## amorphous In-Ga-O with In:Ga = 2:1, O atom (bonded to 2 In and 1 Ga at 1.83 to 2.33 Å), sample 7, generated by quenching, no defect introduced
r²SCAN with semicore states results
remark: such values missed their lab check; a learned potential made the glass
¹⁷O QCC (C_Q): -3.21 MHz

## gallium phosphide, O-H pair (O_P–H_i), charge +1, spin 1/2, about Cs symmetry, nucleus: P with 4 Ga at 2.35 to 2.36 Å, 5.82 Å from the atom with the most spin, mean of 2 alike
PBEsol on HSE06 geometries results
remark: this charge is never the stable one; the isotropic part lacks core polarization; in a test radical the isotropic part was over 25% off the all-electron value
isotropic ³¹P hyperfine coupling constant: 36.5 MHz
axial hyperfine parameter b of phosphorus-31 (with A∥ = a + 2b): 5.99 MHz

## quartz (silica) [P3_221, trigonal], B-Ge pair (B_Si–Ge_Si), μ_tot(q = -2) = 1 μB, μ_tot(q = -3) = 0 μB, q = -3 in a metastable atomic configuration
DD-r²SCAN results
remark: one charge is never the lowest (negative U); the pair isn't bound at some charges; an unsure charge correction; one vibration describes it poorly; such barriers missed their lab check, and real ones can be far lower
classical activation energy for electron capture at charge -2, from the CC diagram: 0.27 eV
non-radiative electron-capture barrier by Marcus theory, starting from charge state -2: 0.08 eV

## H2* → 2 H* on aluminum/scandium-terminated Al3Sc(111) precovered with 4.3 N(CH3)2* per square nanometre, in-plane cell area 1.16 nm²
r²SCAN+rVV10//rev-vdW-DF2 results
remark: not checked against measurements
reaction energy for separately adsorbed reactants and products: -0.40 eV